When LaRh₂Sn₂ in I4/mmm is calculated with r2SCAN, the free-carrier plasma frequency is 3.66 eV, the r.m.s. Fermi speed is 4.43 ×10⁵ m/s, the product of electrical resistivity ρ and carrier mean free path λ is 17.7 ×10⁻¹⁶ Ω m², the lowest Drude plasma frequency is 3.12 eV, the ħω_p (max) is 4.56 eV and the ρλ product along the best axis is 12.7 ×10⁻¹⁶ Ω m².
We ran r2SCAN on NbNi₁₅Si₄ in P4/mmm and found that its free-carrier plasma frequency is 1.91 eV, its r.m.s. Fermi speed is 2.88 ×10⁵ m/s, its product of electrical resistivity ρ and carrier mean free path λ is 39.7 ×10⁻¹⁶ Ω m², its lowest Drude plasma frequency is 1.14 eV, its ħω_p (max) is 2.20 eV and its ρλ product along the best axis is 29.6 ×10⁻¹⁶ Ω m².
We ran r2SCAN on Zr₃PtS in Cmcm and found that its free-carrier plasma frequency is 3.33 eV, its r.m.s. Fermi speed is 3.41 ×10⁵ m/s, its product of electrical resistivity ρ and carrier mean free path λ is 16.4 ×10⁻¹⁶ Ω m², its lowest Drude plasma frequency is 2.85 eV, its ħω_p (max) is 4.04 eV and its ρλ product along the best axis is 12.6 ×10⁻¹⁶ Ω m².
When Ba₂YMgTe₅ in Cmc2₁ is calculated with r2SCAN+rVV10, the free-carrier plasma frequency is 1.38 eV, the r.m.s. Fermi speed is 2.06 ×10⁵ m/s, the product of electrical resistivity ρ and carrier mean free path λ is 57.0 ×10⁻¹⁶ Ω m², the lowest Drude plasma frequency is 1.17 eV, the ħω_p (max) is 1.68 eV and the ρλ product along the best axis is 38.7 ×10⁻¹⁶ Ω m².
When Cu₂Ga₃ in C2/c is calculated with r2SCAN, the free-carrier plasma frequency is 6.44 eV, the r.m.s. Fermi speed is 9.03 ×10⁵ m/s, the product of electrical resistivity ρ and carrier mean free path λ is 11.3 ×10⁻¹⁶ Ω m², the lowest Drude plasma frequency is 6.20 eV, the ħω_p (max) is 6.88 eV and the ρλ product along the best axis is 9.96 ×10⁻¹⁶ Ω m².
We ran r2SCAN on LaMg₂P₂ in P3̄m1 and found that its free-carrier plasma frequency is 3.51 eV, its r.m.s. Fermi speed is 5.73 ×10⁵ m/s, its product of electrical resistivity ρ and carrier mean free path λ is 23.2 ×10⁻¹⁶ Ω m², its lowest Drude plasma frequency is 0.75 eV, its ħω_p (max) is 4.26 eV and its ρλ product along the best axis is 15.7 ×10⁻¹⁶ Ω m².
We ran r2SCAN on Y₄ScS₇ in Cm and found that its free-carrier plasma frequency is 2.07 eV, its r.m.s. Fermi speed is 5.57 ×10⁵ m/s, its product of electrical resistivity ρ and carrier mean free path λ is 64.7 ×10⁻¹⁶ Ω m², its lowest Drude plasma frequency is 0.80 eV, its ħω_p (max) is 3.17 eV and its ρλ product along the best axis is 28.5 ×10⁻¹⁶ Ω m².
When ReOBr₄ in I4/m is calculated with r2SCAN+rVV10, the free-carrier plasma frequency is 0.73 eV, the r.m.s. Fermi speed is 1.28 ×10⁵ m/s, the product of electrical resistivity ρ and carrier mean free path λ is 129 ×10⁻¹⁶ Ω m², the lowest Drude plasma frequency is 0.73 eV, the ħω_p (max) is 0.74 eV and the ρλ product along the best axis is 125 ×10⁻¹⁶ Ω m².
When TiSnTe2 in R-3m is calculated with r2SCAN+rVV10, the free-carrier plasma frequency is 4.04 eV, the r.m.s. Fermi speed is 5.38 ×10⁵ m/s, the product of electrical resistivity ρ and carrier mean free path λ is 18.6 ×10⁻¹⁶ Ω m², the lowest Drude plasma frequency is 1.41 eV, the ħω_p (max) is 4.85 eV and the ρλ product along the best axis is 13.4 ×10⁻¹⁶ Ω m².
When Y₆PtAs₂Te₃ in C2/m is calculated with r2SCAN+rVV10, the free-carrier plasma frequency is 2.41 eV, the r.m.s. Fermi speed is 3.72 ×10⁵ m/s, the product of electrical resistivity ρ and carrier mean free path λ is 33.8 ×10⁻¹⁶ Ω m², the lowest Drude plasma frequency is 1.87 eV, the ħω_p (max) is 2.65 eV and the ρλ product along the best axis is 29.3 ×10⁻¹⁶ Ω m².
When RbAgMn₂Br₈ in P3̄ is calculated with r2SCAN+U+rVV10, the free-carrier plasma frequency is 0.51 eV, the r.m.s. Fermi speed is 1.42 ×10⁵ m/s, the product of electrical resistivity ρ and carrier mean free path λ is 307 ×10⁻¹⁶ Ω m², the lowest Drude plasma frequency is 0.48 eV, the ħω_p (max) is 0.56 eV and the ρλ product along the best axis is 306 ×10⁻¹⁶ Ω m².
When LaCuP₂ in P4/nmm is calculated with r2SCAN, the free-carrier plasma frequency is 4.95 eV, the r.m.s. Fermi speed is 9.35 ×10⁵ m/s, the product of electrical resistivity ρ and carrier mean free path λ is 20.8 ×10⁻¹⁶ Ω m², the lowest Drude plasma frequency is 0.90 eV, the ħω_p (max) is 6.03 eV and the ρλ product along the best axis is 14.1 ×10⁻¹⁶ Ω m².
When Ba₂MgZn₄In₃ in P4̄m2 is calculated with r2SCAN, the free-carrier plasma frequency is 4.50 eV, the r.m.s. Fermi speed is 6.38 ×10⁵ m/s, the product of electrical resistivity ρ and carrier mean free path λ is 16.4 ×10⁻¹⁶ Ω m², the lowest Drude plasma frequency is 4.16 eV, the ħω_p (max) is 4.65 eV and the ρλ product along the best axis is 14.7 ×10⁻¹⁶ Ω m².
When Y8IrAg2 in C2/m is calculated with r2SCAN, the free-carrier plasma frequency is 1.78 eV, the r.m.s. Fermi speed is 2.25 ×10⁵ m/s, the product of electrical resistivity ρ and carrier mean free path λ is 37.1 ×10⁻¹⁶ Ω m², the lowest Drude plasma frequency is 1.66 eV, the ħω_p (max) is 1.92 eV and the ρλ product along the best axis is 32.9 ×10⁻¹⁶ Ω m².
When La₂Pd₅Ga₄ in Fmmm is calculated with r2SCAN, the free-carrier plasma frequency is 3.02 eV, the r.m.s. Fermi speed is 3.44 ×10⁵ m/s, the product of electrical resistivity ρ and carrier mean free path λ is 19.8 ×10⁻¹⁶ Ω m², the lowest Drude plasma frequency is 2.77 eV, the ħω_p (max) is 3.29 eV and the ρλ product along the best axis is 17.9 ×10⁻¹⁶ Ω m².
When ScCoP in Pnma is calculated with r2SCAN, the free-carrier plasma frequency is 1.68 eV, the r.m.s. Fermi speed is 2.18 ×10⁵ m/s, the product of electrical resistivity ρ and carrier mean free path λ is 40.5 ×10⁻¹⁶ Ω m², the lowest Drude plasma frequency is 1.55 eV, the ħω_p (max) is 1.79 eV and the ρλ product along the best axis is 35.2 ×10⁻¹⁶ Ω m².